DFT results

Compound	Case	Method	Remark	Result
Al2O3 on (0001) Al0.25Ga0.75N	O atom (bonded to 2 Al at 1.69 to 1.73 Å with an angle of 120°; 3.4 Å from the defect's centre; 4.9 Å into the amorphous Al2O3 from the interface at the Ga face (0001) of Al0.25Ga0.75N) at an O vacancy (charge 0; 3.9 Å into the amorphous Al2O3 from the interface at the N face (000-1) of Al0.25Ga0.75N) in a stack	r2SCAN ΔSCF on HSE06 geometries	atoms' shifts narrowly missed their lab check; one small model of the interface; the glass has partly ordered	O 1s core-level shift (CLS) referenced to the same atom in the defect-free cell -0.04 eV
a-In-Ga-O (cation ratio In:Ga = 1:1)	O atom (neighbours Ga at 1.83 Å (which has 4 O), Ga at 1.92 Å (4 O), In at 2.12 Å (5 O); 3.94 Å from the defect) at an O vacancy (charge +2; the missing O was bonded to 1 In and 2 Ga; nearest metals Ga at 1.7 Å, Ga at 1.8 Å, In at 2.1 Å, Ga at 3.0 Å and Ga at 3.2 Å)	LAK ΔSCF on r2SCAN geometries	not checked against measurements; a learned potential made the glass; without the cell's charged background, about 0.2 eV higher per unit of positive charge	O 1s chemical shift in binding energy, referenced to the average of all O sites in the defect-free film 0.57 eV
(2×2)-O/Ru(0001) (0.25 ML, hcp hollow)	O atom (in C5CrO5; bonded to C, and to Ru of the surface; one of 2 alike) of reacted Cr(CO)6 (split into C5CrO5 (on Ru) and CO (on Ru)), coverage 0.99 × 10¹⁴ cm⁻²	RPBE ΔSCF on r2SCAN+rVV10 geometries	not checked against measurements; other products may be lower	O 1s binding energy plus the adsorbate-free surface's work function minus the 1s binding energy of O bonded to C in gaseous Cr(CO)6 -3.39 eV
clean NiAl(110)	O atom (bonded to 2 Al and Ni of the surface) of adsorbed atomic O, coverage 1.08 × 10¹⁴ cm⁻²	r2SCAN ΔSCF on r2SCAN+rVV10 geometries	not checked against measurements	ΔBE(O 1s) vs. O bonded to 2 H in gas-phase H2O, after adding the work function Φ of the adsorbate-free surface -5.37 eV; initial-state contribution to ΔCEBE(O 1s) w.r.t. O bonded to 2 H in an isolated H2O molecule, with the work function φ of the adsorbate-free slab added 0.23 eV; O 1s binding-energy shift due to final-state effects, relative to oxygen bonded to 2 hydrogen atoms in gaseous H2O, after adding the work function of the surface without adsorbates -5.60 eV
a-InGaZnO4 model prepared by cooling at 270 K/ps	O atom (of those within 4 Å) whose 1s level changes most at an O vacancy (charge 0)	HSE06 ΔSCF on r2SCAN geometries	not checked against measurements; a learned potential made the glass; some sites may ionize in a larger cell; some sites aren't minima in HSE06; some sites include a lasting rearrangement of the glass	O 1s BE shift vs. the defect-free film's O mean (average of 32 sites) -0.08 eV; ΔBE(O 1s) relative to the O mean in the defect-free film (min of 32 sites) -1.06 eV; Eb(O 1s, highest of 32 sites) − Eb(O 1s, defect-free film mean) 0.70 eV; O 1s binding energy shift scatter (1σ, 32 sites) 0.47 eV; average O 1s BE shift for the 3 sites with 2 Ga and 1 Zn nearest neighbors (vs. the O mean in the defect-free film) 0.17 eV; site-averaged O 1s CLS in 2 In + 1 Ga + 1 Zn coordination (3 sites, site BE minus mean O BE in the defect-free film) -0.15 eV
amorphous SiO2 with 4.1 OH per nm²	O atom (in C3H9HfNO; bonded to H and Hf) of the adsorbed product of the step (O)2Hf(NEtMe)2* + H2O → (O)2Hf(NEtMe)(OH)* + HNEtMe (earlier: Hf(NEtMe)4 binds at O-H and loses NEtMe as HNEtMe, then the grafted group loses NEtMe as HNEtMe to another O-H), coverage 0.69 per nm²	HSE06 ΔSCF on r2SCAN+rVV10 geometries	not checked against measurements; one small patch, and a learned potential made the glass; the surface is metastable, as it has a lower form; the product may have lower forms	O 1s binding energy shift relative to O bonded to 2 H in gas-phase H2O -2.53 eV
SiO2/Si(111) interface	O atom (bonded to 2 Si at 1.61 to 1.65 Å with an angle of 152°; 4.2 Å from the defect's centre; 0.9 Å into the amorphous SiO2 from the interface) at interstitial H (charge -1; 0.6 Å into the amorphous SiO2 from the interface) in a stack	PBEsol ΔSCF on HSE06 geometries	atoms' shifts narrowly missed their lab check; one small model of the interface; a lower structure may be missing	O 1s CLS vs. mean BE inside defect-free a-SiO2 -1.33 eV; oxygen 1s chemical shift excluding final-state screening, referred to the average photoemission line inside the amorphous SiO2 film without the defect -0.28 eV; final-state term in ΔEB(O 1s), taking the interior mean of the defect-free amorphous SiO2 as zero -1.05 eV
monoclinic ZrO2(010) sandwiched between TiN(001) electrodes with an excess of 5.5 O atoms/nm²	O atom (bonded to 1 H at 1.02 Å, 1 Ti at 2.02 Å and 1 Zr at 2.06 Å; bonded to the added H; 2.0 Å into the monoclinic ZrO2(010) from the electrode's outer plane) at H on O's site (2.0 Å into the monoclinic ZrO2(010) from the electrode's outer plane) in a stack	PBEsol ΔSCF on r2SCAN geometries	atoms' shifts narrowly missed their lab check; one small model of the interface; includes a wider rearrangement of the stack; atoms move off their sites	O 1s core-level shift (CLS) referenced to the same atom in the defect-free cell 1.10 eV; contribution of initial-state effects to the oxygen 1s XPS shift compared with the same atom without the defect 0.37 eV; final-state term of ΔEB(O 1s) relative to the same atom in the defect-free model 0.73 eV